We ran r2SCAN on hexagonal Y₃AgAl₃Si₂ (P6̄2m) and found that its ΔEf is -0.6 eV per atom.

We ran MS-B86bl on NaYW2O8 (I-4) (remark: doubtful) and found that its me* is 2.01 m_e.

When trigonal Zr₅TiN₆ (P3̄m1) is calculated with PBEsol, the ΔEf is -1.9 eV per atom.

We ran r2SCAN on trigonal In₂AlN₃ (P3m1) and found that its cell volume per atom is 14 Å^3/atom.

We ran r²SCAN+D3(BJ) on PdTeIBr (P21/m) (remark: doubtful: the cell and its end members may not have kept one structure) and found that its alloy formation enthalpy from the P21/m parent compounds PdTeI₂ and PdTeBr₂ is 2.099 meV atom⁻¹.

We ran HSE06 on tetragonal BaMgTl₃ (I4̄m2) (remark: without LO-TO splitting) and found that its top zone-centre optical mode is 166 cm^-1.

When W7Ru (C2/m) is calculated with HISS, the calculated energy gap is 0.0 eV.

When hexagonal W₄Ni₃ (P6/mmm) is calculated with r2SCAN, the ΔEf is 0.1 eV per atom.

We ran r2SCAN on trigonal In₂Au₂Pd (P3̄m1) and found that its density of states within about 0.2 eV of the Fermi energy is 0.353 states/eV per atom, its Drude plasma energy ħω_p averaged over directions is 7.474 eV, its basal-plane Drude plasma energy ħω_p is 7.366 eV, its Drude plasma energy ħω_p along the c axis is 7.684 eV, its ρ × λ (directional average) is 10.06 10⁻¹⁶ Ω m² and its in-plane ρ0 × λ (⊥ c) is 10.05 10⁻¹⁶ Ω m².

We ran PET-OMat-S (machine-learned potential) on orthorhombic In₄NAs₃ (Pmm2) and found that its cell volume per atom is 26 Å^3/atom.

We ran r2SCAN on orthorhombic La₃YBi₄ (Cmmm) and found that its theoretical density is 7.818 g/cm3, its average distance from each atom to its closest neighbor is 3.263 Å, its cell length a is 9.302 Å, its lattice parameter b is 13.16 Å, its lattice parameter c is 4.656 Å and its average nearest-neighbor distance at the 6-coordinate Bi site is 3.291 Å.

We ran r²SCAN+D3(BJ)-ATM on orthorhombic MoRu₃ (Pmmn) and found that its density of states within about 0.2 eV of the Fermi energy is 0.933 states/eV per atom and its E − E(P63/mmc) is 18.84 meV atom⁻¹.